Computed values

We ran DFT (r2SCAN) on a Ga atom (with a share of the trapped electrons; neighbours O at 1.87, 1.93 and 1.93 Å; nearest metal Zn at 2.58 Å; 1.62 Å from the defect) at an O vacancy (charge 0; the missing O was bonded to 1 Ga and 2 Zn; nearest metals Zn at 1.6 Å, Ga at 1.6 Å, Zn at 2.1 Å, Zn at 3.3 Å and Ga at 3.3 Å) in amorphous multicomponent oxide with In, Ga and Zn cations in a mole ratio of 1:1:2 (remark: not checked against measurements; a learned potential made the glass; includes a lasting rearrangement of the glass; with the core hole its sign may differ) and found that its initial-state Ga 1s binding-energy shift (relative to its element's mean in the defect-free film) is 0.12 eV and its initial-state Ga 1s binding-energy shift (relative to the same atom without the defect) is 0.23 eV.
When the aqueous oxidation of the Si-B bond of Si(OH)3-BH3⁻ (a cluster model of boron-doped silicon) by HO2⁻ (oxidation by a one-step mechanism, 1 mol dm⁻³ etchant, 3 explicit water molecules added) is calculated with LC-ωPBE-D3(BJ)/SMD//B3LYP-D4 (remark: this method missed its lab check; continuum solvation is poor at so high a charge), the Gibbs energy of the reactant complex relative to the separated reactants (25 °C) is 17.8 kJ/mol, the Gibbs energy of the transition state relative to the separated reactants (Si-O forms, B-O forms, Si-B breaks, O-O breaks and H transfer, 25 °C) is 107.8 kJ/mol and the Gibbs energy of the product complex relative to the separated reactants (25 °C) is -475.3 kJ/mol.
We ran ωB97M-V/SMD//B3LYP-D4 on the aqueous cleavage of the Si-O bond of Si(OH)3-OSi(NH2)3 (a cluster model of silicon oxynitride) by water (3 further explicit waters, in pure water, associative path) (remark: this method missed its lab check; the change with temperature is unreliable) and found that its Gibbs energy barrier at 80 °C (largest rise from the reactants or any minimum reached first) is 88.4 kJ/mol, its log10 of the Eyring rate per bond in s⁻¹ (80 °C, in pure water) is -0.2, its Gibbs energy barrier at 160 °C (largest rise from the reactants or any minimum reached first) is 105.0 kJ/mol and its log10 of the Eyring rate per bond in s⁻¹ (160 °C, in pure water) is 0.3.
We ran HSE06 on r2SCAN geometries on a Zn atom (bonded to 4 O; 2.28 Å from the defect) at interstitial H (charge -1; as a hydroxyl; nearest metals Zn at 2.3 Å, In at 2.6 Å, In at 2.6 Å, Zn at 2.9 Å and In at 3.0 Å) in amorphous In-Ga-Zn oxide (In:Ga:Zn = 4:1:1) (remark: such values missed their lab check; a learned potential made the glass; it may ionize in a larger cell; metals trap two of the electrons, and in HSE06 such forms are almost never as stable as charge +1; the sign means little, as η is near 1) and found that its quadrupole coupling C_Q of ⁶⁷Zn is 21.0 MHz.
We ran LC-ωPBE-D3(BJ)/SMD//B3LYP-D4 on the aqueous cleavage of the Si-Si bond of SiH(NH2)2-SiH3 (a cluster model of silicon-rich nitride) by water (3 further explicit waters, in pure water, associative path) (remark: this method missed its lab check) and found that its Gibbs energy of the reactant complex relative to the separated reactants (25 °C) is 16.4 kJ/mol, its Gibbs energy of the first transition state relative to the separated reactants (Si-O forms and 2 H transfers, 25 °C) is 68.6 kJ/mol, its Gibbs energy of the first intermediate relative to the separated reactants (adduct, 25 °C) is -8.4 kJ/mol, its Gibbs energy of the second transition state relative to the separated reactants (H transfer, 25 °C) is 16.8 kJ/mol, its Gibbs energy of the second intermediate relative to the separated reactants (adduct, 25 °C) is -2.3 kJ/mol and its Gibbs energy of the third transition state relative to the separated reactants (Si-O forms, 25 °C) is 35.8 kJ/mol.
When the etch step (*NH)2(*O)Si(OH) + HF(g) + HF(g) → (*NH)2(*O)SiF + HF(g) + H2O(g) (HF replacing OH, with a second HF as the proton's relay) on amorphous Si2N2O with 1.7 NH2, 3.4 OH and 3.4 NH per nm² (at the Si that starts bonded to O at 1.62, O at 1.66, N at 1.70 and N at 1.73 Å, whose 1.62 Å bond breaks, 1.18 nm² cell) is calculated with rev-vdW-DF2//r2SCAN+rVV10 (remark: r2SCAN+rVV10 missed its lab check on barriers; a higher saddle may lie on the way; its edge-sharing tetrahedra may be unusually reactive; one patch of a glass that a learned potential made; one site of one small amorphous model; the saddle covers only a later part of the step; the surface is metastable, as it has a lower form), the activation barrier (from the adsorbed state) is 1.56 eV and the transition-state energy (relative to the separated reactants) is -0.12 eV.
When the reaction OH(surface) + 1/2 Cl2(g) → Cl(surface) + 1/2 O2(g) + 1/2 H2(g) on hydroxylated monoclinic ZrO<sub>2</sub>(001) with a bridging OH coverage of 7.5 per nm², in which 1.9 OH per nm² have been replaced by Cl (1.07 nm² surface cell) is calculated with RPBE//r2SCAN+rVV10 (remark: not checked against measurements), the mean reaction energy (from zero up to this coverage) is 1.50 eV.
We ran HSE06//r2SCAN+rVV10 on the removal of one surface atom as H2O(g) on HBr/α-Al<sub>2</sub>O<sub>3</sub>(1-102) adsorption system (8.2 molecules nm⁻², initially clean surface) (1.22 nm² surface cell) (remark: not checked against measurements; a rebuilt layer, which a real surface needn't reach; an upper bound) and found that its removal energy (at the easiest site found, with any ligands taken from the surface) is 1.71 eV.
We ran PBEsol at r2SCAN's lattice on Si at the Ga position complexed with an interstitial F atom in α-gallium nitride (charge state 0, Cs symmetry) (remark: further local modes may be missing) and found that its bond length F-Si (at the defect) is 1.800 Å.
When the reaction Hf(acac)3* + F* + Hacac(g) → Hf(acac)4* + HF(g) at a top Hf atom (originally bonded to 6 F) on HfF4(-111) (1.78 nm² cell) is calculated with ωB97M-V//r2SCAN+rVV10 (remark: not checked against measurements; a state may be metastable; crowded by its periodic images), the reaction energy of the ligand's uptake is 0.12 eV.
When the etch step (*Ge)(*Si)(*SiI)GeI → (*Ge)(*Si)GeI2 + *Si (I moving from its neighbour; once the site has reacted with 1 I2) on bare Si<sub>0.5</sub>Ge<sub>0.5</sub>(100) in the p(2×2) buckled-dimer reconstruction (1.22 nm² surface cell) is calculated with RPBE//r2SCAN+rVV10 (remark: not checked against measurements; one random arrangement of the alloy; other bonds change too; the product isn't quite the equation's), the reaction energy is 0.33 eV.
We ran r2SCAN on HSE06 geometries on Cu at the Mg position in periclase (magnesium oxide) (charge 0, spin 1/2, about D4h symmetry, nucleus: Cu with 6 O at 2.03 to 2.16 Å, part of the defect and with the most spin) (remark: transition-metal guests' couplings missed their lab check; much of the isotropic part may be the PAW potential's error; the orbital term is left out, and may be large) and found that its isotropic ⁶³Cu hyperfine coupling a is -209 MHz.
When an O atom (bonded to 1 Ga and 2 Zn; 3.75 Å from the defect) at an O vacancy (charge +2; the missing O was bonded to 2 Ga and 1 Zn; nearest metals Zn at 2.0 Å, Ga at 2.4 Å, Ga at 3.0 Å, Zn at 3.5 Å and In at 3.6 Å) in amorphous multicomponent oxide with In, Ga and Zn cations in a mole ratio of 1:4:1 is calculated with HSE06 on r2SCAN geometries (remark: such values missed their lab check; a learned potential made the glass), the quadrupole coupling C_Q of ¹⁷O is 4.69 MHz.
We ran ωB97M(2) with measured sublimation enthalpies and rev-vdW-DF2's formation energy of the solid on the reaction 5 Al(CH3CH(CH2)CH3)3(g) + TiI4(g) → TiAl(s) + 4 Al(CH3CH(CH2)CH3)2I(g) + 7 CH3C(CH2)CH3(g) + 7/2 H2(g) (remark: the same calculation in ωB97M-V missed its lab check) and found that its reaction enthalpy at 298 K is 3.51 eV.
We ran PBEsol (partly with r2SCAN force constants) + T-matrix on a Si substitutional in diamond-cubic germanium (neutral charge state) (remark: not checked against measurements; the host's gap nearly or wholly closes in this functional) and found that its lowest resonant phonon-scattering frequency (sharp or broad, from the scattering phase shifts) is 3.3 THz.
When the etch step (*N)2(*NH)SiH + HF(g) + H2O(g) → (*N)2SiHF···*NH2 + H2O(g) (HF adding across the Si-N back bond (to *NH), with H2O as the proton's relay) on β-Si<sub>3</sub>N<sub>4</sub>(0001) (NH<sub>2</sub>: 6.0 nm⁻², NH: 6.0 nm⁻²) (1.50 nm² surface cell) is calculated with r2SCAN+rVV10 (remark: this method missed its lab check on barriers), the activation barrier (from the adsorbed state) is 1.06 eV and the overall barrier (largest rise from any state to a later one, desorption included) is 1.36 eV.
When a single Fe adatom on Mg(0001) is calculated with r2SCAN+rVV10, the distance to the nearest Mg atom (at the easiest hop's saddle) is 2.63 Å, the height above the clean surface's outermost atom (at the easiest hop's saddle) is 1.71 Å and the magnitude of its Hirshfeld spin moment (at the easiest hop's saddle) is 3.23 μB.
When an O atom (in O2; bonded to O, and to Si of the surface) of reacted O2 (turned into CH3O2 (with CH3 from the slab, on Si)) on a-SiO<sub>2</sub> terminated by OSi(CH3)3 (2.1 nm⁻²) and OH (2.1 nm⁻²) (coverage = 0.69/nm2) is calculated with r2SCAN on r2SCAN+rVV10 geometries (remark: one small patch, and a learned potential made the glass; the surface is metastable, as it has a lower form; other products may be lower), the Bader charge of O (ground state) is -0.84 e, the Bader charge of O (with the core hole, counting its charge) is -0.46 e and the adsorbate's gain of Bader electrons with the core hole (which overstates the charge transfer) is 0.37.
When cubic BN (F-43m) with Be on 6.25% of the B sites (5.3×10²¹ cm⁻³) (periodic array of neutral dopants, at the undoped r2SCAN lattice, no spin-orbit coupling) is calculated with DFT (r2SCAN) (remark: the same calculation in HSE06 missed its lab check), the theoretical change in the band gap (undoped host with as many holes in jellium) is 0.106 eV, the optical effective mass (undoped host with as many holes in jellium) is 0.765 m_e and the unscreened plasma energy (undoped host with as many holes in jellium) is 3.10 eV.
When the reaction Ge-Ge + CH3OH → Ge-OCH3 + H-Ge of one molecule with one Ge-Ge bond in glassy GeSe (one site selected for a low-lying transition state, d(Ge–Ge) = 2.55 Å, attacked Ge with 1 Se and 3 Ge neighbors, leaving Ge with 3 Se and 1 Ge, ∠ at the latter = 110°, 110° and 127° from this bond) is calculated with transition-state theory on r2SCAN+rVV10 (remark: not checked against measurements; a learned potential made the glass; other bonds change too; may be several orders of magnitude too high; the highest of 2 saddles; a higher saddle may lie on the way; no tunnelling or back reaction), the log10 of the rate constant in s⁻¹ (once the molecule is beside the bond, 25 °C) is 4.2 and the log10 of the rate per bond in s⁻¹ (in equilibrium with the gas at 1 bar, 25 °C) is -15.8.
When an interstitial Cl atom in TiAlN<sub>2</sub> (space group I4<sub>1</sub>/amd, No. 141) (most stable configuration, Cl chemical potential from HCl (reactant) and H<sub>2</sub> (product)) is calculated with RPBE on rescaled r2SCAN geometries (remark: not checked against measurements; the small cell strains the interstitial, raising its energy), the solution energy (without zero-point energy) is 8.15 eV and the solution energy (with zero-point energy from r2SCAN) is 8.17 eV.
We ran r2SCAN+rVV10//rev-vdW-DF2 on the reaction Zr(CH3)Br3* → ZrBr3* + CH3* on Al-terminated D023-ZrAl3(110) (remark: this method puts whole depositions too far uphill) and found that its reaction energy (each species adsorbed separately) is 0.56 eV.
We ran PBE0-D3(BJ)/SMD//B3LYP-D4 with 12 explicit outer waters on the aqueous equilibrium [Bi(C6H6O7)(H2O)5]⁺ ⇌ [Bi(C6H5O7)(H2O)4] + H2O + H⁺ (ligand, in any protonation state: citrate) (remark: the same calculation in ωB97M-V/SMD missed its lab check; the method's mean absolute error on like measurements is 2.2 log units) and found that its pKa at 25 °C is -1.8.
We ran hybrid DFT (HSE06) on Ta at the Hf position complexed with an interstitial H atom in hafnium oxide (HfO<sub>2</sub>) (space group Pca2<sub>1</sub>, No. 29) (charge -3, spin 1/2, about C1 symmetry, nucleus: O with 3 Hf at 2.10 to 2.24 Å and 1 Ta at 2.33 Å, 2.33 Å from the atom with the most spin) (remark: the electron may be partly the host's own; the sign means little, as η is near 1) and found that its quadrupole coupling eQVzz/h of ¹⁷O is -1.19 MHz and its field-gradient asymmetry η is 0.96.